Q: What does DFT (r2SCAN) give for AgCl2O2Os (Amm2)?
A: The density is 6.18 g/cm³, the cohesive energy is 4.03 eV/atom and the states at Fermi level is 0.22 per eV per atom.

Task: estimate the DFT (r2SCAN) result for La2AsH3 (P-3m1).
Answer: net moment 0.00 μB/atom

Experimentally, HgIn2Te4 (defect chalcopyrite, I-4) has a density of 6.3 g/cm³ (structure assignment marked uncertain).
Task: estimate the r2SCAN+rVV10 result for HgIn2Te4 (I-42m).
Answer: density 6.38 g/cm³ and cohesive energy 2.67 eV/atom

Q: What does an independent-particle absorption spectrum (r2SCAN, shifted to HSE06's gap) give for O6Sr2TeZr (R-3)?
A: The birefringence at 589 nm is 0.013, the refractive index at 589 nm is 2.38 and the calculated height of the onset of absorption above the band gap is 0.09 eV.

Task: estimate the DFT (r2SCAN) result for Al2C2Th (P-3m1) (wavelength: 633, thickness: 10).
Answer: least plasma energy over polarisations 1.80 eV, width of the clear window above the lowest plasmon 0.00 eV, reflectance at 633 nm 31 %, plasmonic quality −ε1/ε2 at 633 nm 0.00, lightness L* 69 and redness a* -5

Task: estimate the DFT (r2SCAN) result for NaMg2Pd2Pt (P4/mmm).
Answer: phonon-limited resistivity at 300 K 3.2 μΩ cm

Task: estimate the r2SCAN+rVV10 result for Ra2SrI6 (Immm).
Answer: net moment 0.00 μB/atom

Task: estimate the r2SCAN+rVV10 result for MoP2H (R-3m).
Answer: density 4.51 g/cm³, energy above competing phases 77 meV/atom and cohesive energy 4.22 eV/atom

Task: estimate the DFT-PBEsol result for P2Re3SiZr3 (P-62m).
Answer: energy of formation -0.96 eV/atom

Q: What does DFT-PBEsol give for WBeB (P63/mmc) (wavelength: 633, thickness: 10)?
A: The ratio of the second-greatest to the greatest of the three principal plasma energies is 0.92, the reflectance at 633 nm is 60 %, the plasmonic quality −ε1/ε2 at 633 nm is 0.08, the lightness L* is 81, the redness a* is -4 and the yellowness b* is 12.

Q: What does hybrid DFT (HSE06) give for As5Li11Si6Te22 (P1)?
A: The calculated band gap is 1.66 eV.

Task: estimate the r2SCAN+rVV10, from the optical spectrum result for LuTe (P-6m2).
Answer: plasma energy of the free electrons 2.95 eV